Calculated properties

K₂GaCl₄F (space group P4/mmm) by r2SCAN+rVV10 → hole effective mass in the ab plane 1.1 m0, mh* (∥ c) 10 m0